When ordered MnS0.5Se0.5 (space group R-3m, rhombohedral) ((0001) plane strained biaxially by +3%) is calculated with PBEsol, the lattice constant a is 3.768 Å, the lattice constant c is 17.20 Å, the density is 5.202 g/cm³, the mean distance to the nearest neighbour is 2.569 Å, the shortest distance from Mn to its first shell of neighbours is 2.529 Å and the longest distance from Mn to its first shell of neighbours is 2.687 Å.